(201)-oriented NiY3Ge2 surface (Pnma, #62) | r²SCAN+rVV10 | surface formation energy 1.4 J/m2
(0001)-oriented Al2Cu3Sc surface (P-3m1, #164) | r2SCAN | surface formation energy 1.4 J/m2
(11-20)-oriented Al3RuNb2 surface (P63/mmc, #194) | r2SCAN | surface formation energy 2.1 J/m2
(001)-oriented Ag3Sb surface (Pmmn, #59) | r2SCAN | surface formation energy 0.5 J/m2
LaMoO4 (I41/a), (001) surface | r2SCAN | surface formation energy 0.7 J/m2
(111)-oriented NbLi7O6 surface (P1, #1) | r2SCAN (remark: may be polar) | surface formation energy 0.8 J/m2
Au3InBi2 (Cmcm), (010) surface | r²SCAN+rVV10 | surface formation energy 0.8 J/m2
NdRhCu (Pnma), (210) surface | r2SCAN | surface formation energy 1.1 J/m2
(30-31)-oriented Zr2Hf surface (P6/mmm, #191) | r2SCAN | surface formation energy 2.1 J/m2
(112)-oriented WCaBa2O6 surface (I4/m, #87) | r²SCAN+rVV10 | surface formation energy 1.3 J/m2
(001)-oriented AuCdCuSiSe4 surface (I-4, #82) | r2SCAN | surface formation energy 0.1 J/m2
(213)-oriented anatase TiO2 surface | r2SCAN | surface formation energy 0.9 J/m2 [lab value: TiO2 (anatase, I41/amd): mean surface energy 0.74 J/m² (anhydrous surface)]
(114)-oriented RuSrO4 surface (I41/a, #88) | r2SCAN (remark: perhaps lowered by a distortion) | surface formation energy 0.5 J/m2
(001)-oriented HfScSb surface (I4/mmm, #139) | r2SCAN | surface formation energy 0.9 J/m2
(103)-oriented Al2ZnGeN4 surface (I-42m, #121) | r2SCAN | surface formation energy 2.7 J/m2
(116)-oriented TiHfSb surface (I4/mmm, #139) | r2SCAN | surface formation energy 1.5 J/m2
YbNi4Cd (F-43m), (111) surface | r2SCAN | surface formation energy 1.8 J/m2
(010)-oriented GaSb3O6 surface (Cmc21, #36) | r2SCAN | surface formation energy 0.1 J/m2
(132)-oriented Be2ZnSe3 surface (Imm2, #44) | r2SCAN | surface formation energy 0.5 J/m2
Ba3Cr2S6 (R-3c), (11-23) surface | r2SCAN (remark: may be polar) | surface formation energy 0.7 J/m2
(102)-oriented AgLaSb2 surface (P4/nmm, #129) | r2SCAN | surface formation energy 0.7 J/m2
(110)-oriented Ga5Gd3O12 surface (Ia-3d, #230) | r2SCAN | surface formation energy 1.9 J/m2
(20-1)-oriented Hf8C3N2 surface (C2/m, #12) | r2SCAN | surface formation energy 1.9 J/m2
(0001)-oriented Zr2BSb surface (P63/mmc, #194) | r2SCAN | surface formation energy 1.4 J/m2